Computed values

r2SCAN+rVV10 gives cubic AlP(110) with a cubic TiRu(110) overlayer (remark: this method failed a lab check: work of separation) a work of separation of 2.96 J/m².
r2SCAN+rVV10 gives half-Heusler VFeSb(110) with a tetragonal Ti5Se4(100) overlayer (remark: this method failed a lab check: work of separation) a work of separation of 1.88 J/m².